Calculated properties

Task: estimate the rev-vdW-DF2 result for CH adsorbed on PtSi(011) with Si termination (axes b < a < c) (1.58 nm² of surface per periodic cell) (remark: not checked against measurements; the surface itself rearranges; the thin slab's top layer has slid).
Answer: integral formation energy per adsorbate at 10.8 nm⁻², CH4(g)/H2(g) references 2.02 eV

Q: What does transition-state theory on optB88-vdW//r²SCAN+rVV10 give for the reaction MoO2Cl2 → MoO2Cl* + Cl* at a full inhibitor layer of pyridine (bound by pyridine → pyridine*; 2.5 per nm²), less one molecule per cell, on clean ruthenium (0001) surface (A = 1.57 nm², P = 10 Pa) (remark: not checked against measurements; an upper limit; with estimated vibrations)?
A: The log10 γ (γ = reaction probability per collision) at 400 °C is 0.0.

Task: estimate the rev-vdW-DF2 result for the band of the bend of SiH bonded to two Cl and Si (the higher in wavenumber of 2 such; one mode per cell) at the reacting site after the step SiH2Cl2(g) → SiHCl2* + H* (at the two atoms of one dimer (bare Si and bare Si)) on clean Si0.25Ge0.75(001)-2×1 (2.5 nm² cell) (remark: the product may have lower forms).
Answer: harmonic vibrational frequency 744 1/cm

Task: estimate the DD-PBE0 result for the chlorine-on-oxygen substitutional defect in amorphous indium-gallium-zinc oxide (In:Ga:Zn molar ratio of 2:3:1) (O site originally coordinated by two Ga at 1.85 and 2.02 Å and one In at 2.09 Å) (remark: a learned potential made the glass; not checked against measurements; one site in one model).
Answer: reaction energy for filling the oxygen vacancy with ½Cl2 (charge state 0 → +1, Fermi level at the CBM, negative if favorable) -1.17 eV and reaction energy for filling the oxygen vacancy with ½Cl2 (charge state +2 → +1, Fermi level at the CBM, negative if favorable) -1.68 eV

Q: What does ωB97M-V//ωB97X-D3(BJ) give for gaseous HfH3Cl (name: chlorotrihydridohafnium) (remark: not checked against measurements)?
A: The first vertical ionization energy is 11.16 eV, the adiabatic ionisation energy to the rearranged cation is 9.07 eV, the VEA is 0.50 eV, the AEA is 0.69 eV and the anion vertical electron detachment energy (VEDE) is 1.23 eV.

Q: What does HSE06 ΔSCF give for a Si atom (bonded to 4 N at 1.70 to 1.78 Å; 3.1 Å from the defect's centre; 1.6 Å into the amorphous Si3N4 from the interface) at interstitial H (charge +1; 1.5 Å into the amorphous Si3N4 from the interface) in a stack of Si3N4 on (001) silicon (remark: atoms' shifts narrowly missed their lab check; one small model of the interface; the frozen core made Si's shifts 12% too large in test molecules)?
A: The Si 2p binding energy shift with respect to the same atom without the defect is 0.41 eV.

Task: estimate the r²SCAN+rVV10 + spin-orbit coupling result for Ag substituting for Pt in free-standing monolayer 1T-PtS2 (remark: such values missed their lab check).
Answer: charge-state transition level (+1/0) referenced to the VBM 0.08 eV, donor ionization energy (+1/0) 1.94 eV, absolute (+1/0) transition level (vacuum level = 0) -6.52 eV, acceptor ionization energy (0/-1) 1.30 eV, charge-state transition level (0/-1) under the CBM 0.72 eV and absolute (0/-1) transition level (vacuum level = 0) -5.30 eV

Task: estimate the HSE06+D3(BJ)//r²SCAN+rVV10 result for Zn_4 cluster on the clean m-HfO2(-111) surface (putative global minimum, unreacted with the surface) (remark: the same calculation in r2SCAN+rVV10 missed its lab check).
Answer: energy gain per atom on clustering of isolated adatoms (positive if clustering is favourable) 0.20 eV, per-atom atomization energy of the supported cluster, to free atoms and the bare surface 0.66 eV and dissociation energy into adsorbed 2-atom and 2-atom clusters 0.68 eV

Q: What does r²SCAN+rVV10 give for the reaction triazole → C2H2N3* + H* (by N-H scission, on the surface's metal atoms; triazole = 1,2,4-triazole) on TiN (100), bare (cell footprint 1.16 nm²) (remark: this method missed its lab check on barriers)?
A: The ΔE‡ (from the adsorbed state) is 1.02 eV and the transition-state energy referenced to the reactants at infinite separation is -0.13 eV.

Task: estimate the r²SCAN result for a Ga atom (neighbours O at 1.89, 1.92, 1.94 and 2.03 Å; nearest metal Ga at 2.96 Å; 1.88 Å from the defect) with the most spin in its sphere at an O vacancy (charge +1; the missing O was bonded to 3 Ga; nearest metals Ga at 1.6 Å, Ga at 1.8 Å, Ga at 1.9 Å, Ga at 3.3 Å and Zn at 3.5 Å) in amorphous gallium zinc oxide with an atomic Ga:Zn ratio of 2:1 (remark: not checked against measurements; a learned potential made the glass; it may ionize in a larger cell; this method's Ga and In couplings were 30 to 70% too small in two measured radicals; the isotropic part lacks core polarization; this form is never the stable one in HSE06).
Answer: ⁶⁹Ga isotropic hyperfine coupling constant 1369 MHz, smallest-magnitude principal value of the ⁶⁹Ga hyperfine tensor 1326 MHz, principal ⁶⁹Ga HFCC (middle in magnitude) 1330 MHz and principal ⁶⁹Ga HFCC (largest in magnitude) 1452 MHz

Task: estimate the r²SCAN+rVV10 result for Si2H6 adsorbed on a freestanding MoS2 monolayer with one S vacancy per 16 top-layer S sites (intact molecule, surface coverage 0.72 nm^-2) (remark: at best metastable, as a reacted form is lower in r2SCAN+rVV10).
Answer: energy cost of deforming the surface to its adsorbed geometry 0.00 eV, adsorbate deformation energy 0.00 eV, interaction energy of the deformed adsorbate and surface -0.34 eV and dispersion component of the adsorption energy from the nonlocal correlation functional -0.24 eV

Q: What does transition-state theory on rev-vdW-DF2//r²SCAN+rVV10 give for the reaction [C5H4N]* + Ru(EtCp)2 → EtCp* + [C5H4N]Ru(EtCp)* (Ru(EtCp)2 = bis(ethylcyclopentadienyl)ruthenium) at a full inhibitor layer of pyridine (bound by pyridine → C5H4N* + ½ H2; 4.6 per nm²), less one molecule per cell, on bare Mo(110) (1.54 nm² cell, gas at 10 Pa) (remark: not checked against measurements; from a constrained structure, not a true saddle; with estimated vibrations)?
A: The log10(k/s⁻¹) from the adsorbed state at 250 °C is -21.3.